| crystal | symmetry | case | functional | remark | mean distance between thermal kinks (estimated at 25 °C for independent kinks) [nm] |
|---|---|---|---|---|---|
| Mo | No. 229 | step kink (step edge ∥ [1-11]) on the (110) surface, unreconstructed, from vicinal (13 11 -4) and (11 7 -2) surfaces, kink spacings 9.0 and 7.2 Å, terrace widths 9.2 and 8.6 Å, averaged over the two kink types | GGA-PBEsol | the same calculation in r2SCAN+rVV10 missed its lab check | 19000 |